DFT results

According to PBEsol, VPtSi (space group #216) has a lattice constant a of 5.759 Å. According to PBE, an As-on-Si substitution (next to 2 Si and 8 Ta) in Ta3WSi2 (space group #5) (12.5% As substitution) has a lattice constant a of 7.972 Å, a lattice constant b of 6.123 Å, a lattice constant c of 7.972 Å, a mean distance from the doped site to its 10 nearest neighbours of 2.651 Å and a change in volume per atom of 0.567 %. At the PET-MAD-S 1.6 (machine-learned potential) level, Pt3AuBi2Sn2 (space group #156) shows a bulk modulus of 96 GPa. At the LDA level, the (001) surface plane of CoNi2Si6 (space group #71) (22.6 Å thick film) (remark: doubtful: it includes the strain energy of another functional's geometry) shows a surface energy of 1.78 J/m². According to r2SCAN, a neutral As vacancy (site 1 of 2) in Sn4As3 (space group R-3m) (28-atom cell) has a density of states within about 0.4 eV of the Fermi level of 0.305 states/eV per atom. At the PBEsol level, the (11-20) surface plane of anti-CdI2-type Ti2O (space group #164) (4.4 Å thick film) shows a mean distance to the nearest neighbour of 1.969 Å, a distance between the film's outermost nuclei of 2.779 Å and a shortest distance between two atoms of 1.919 Å. At the revPBE level, Co3IrGa12 (space group #38) shows a formation energy of -0.24 eV per atom. According to PBE, the (10-10) surface plane of wurtzite ZnO (5.6 Å thick film) has a surface energy of 0.99 J/m². At the TPSS level, Zr3HfCr2N6 (space group P-62m) (remark: doubtful: it includes the strain energy of another functional's geometry) shows a formation energy of -1.17 eV per atom. At the PBEsol level, the (11-20) surface of CdZnSeTe (space group P3m1) (8.6 Å film) shows a surface energy of 0.29 J/m². At the PBEsol level, the (11-20) surface plane of TaVC (space group #156) (6.1 Å thick film) shows a density of states within about 0.2 eV of the Fermi level of 1.009 states/eV per atom. According to PBE, ordered Si0.5Sn0.375Ge0.125 (space group #215) has a volume of 26.4 Å³ per atom.